First-principles data

| formula | space group | case | theory | remark | result |
|---|---|---|---|---|---|
| delta′-niobium mononitride | P6$_3$/mmc | crystal structure from r2SCAN | DFT-PBEsol | - | (ρ₀λ)_a, constant mean free path 25.5 ×10⁻¹⁶ Ω m²; product of bulk resistivity and electron mean free path for current along c, with constant mean free path 17.1 ×10⁻¹⁶ Ω m²; resistivity × mean free path (constant MFP, based on direction-averaged conductivity) 21.9 ×10⁻¹⁶ Ω m² |
| CuHf$_5$Sb$_3$ | P6$_3$/mcm | crystal structure from r2SCAN | DFT-HSE06 | - | (ρ₀λ)_a, constant mean free path 34.8 ×10⁻¹⁶ Ω m²; product of bulk resistivity and electron mean free path for current along c, with constant mean free path 13.0 ×10⁻¹⁶ Ω m²; resistivity × mean free path (constant MFP, based on direction-averaged conductivity) 22.3 ×10⁻¹⁶ Ω m² |
| RuNbP | Pnma | geometry optimized at the r²SCAN level, axis convention b < a < c | DFT-HSE06 | - | (ρ₀λ)_a, constant mean free path 40.3 ×10⁻¹⁶ Ω m²; ρ₀λ product along b (constant mean free path approximation) 36.9 ×10⁻¹⁶ Ω m²; product of bulk resistivity and electron mean free path for current along c, with constant mean free path 67.2 ×10⁻¹⁶ Ω m²; resistivity × mean free path (constant MFP, based on direction-averaged conductivity) 44.9 ×10⁻¹⁶ Ω m² |
| C15 Be$_2$Cu | - | - | DFT-PBEsol | not checked against measurements | ρ₀λ product (constant mean free path approximation) 13.3 ×10⁻¹⁶ Ω m² |